B2 YIn (Pm-3m), r2SCAN structure by PBEsol => mean Fermi velocity vF 6.17 ×10⁵ m/s
Ta5N6 (P63/mcm), r2SCAN structure by r²SCAN with spin–orbit coupling => mean Fermi velocity vF 3.24 ×10⁵ m/s
Rh3Ga5 (P-1, no. 2), r2SCAN structure, axes a < b < c by PBEsol => mean Fermi velocity vF 3.18 ×10⁵ m/s
ZrMoGe (Pnma), r2SCAN structure, axes b < a < c by HSE06 => mean Fermi velocity vF 5.00 ×10⁵ m/s